DFT results

| compound | space group | theory | result |
|---|---|---|---|
| 1T-niobium disulfide | - | LDA | volume 18 Å^3/atom |
| SrPd2Al | Pmmn | BEEF-vdW | density of states within about 0.4 eV of the Fermi energy 0.376 states/eV per atom |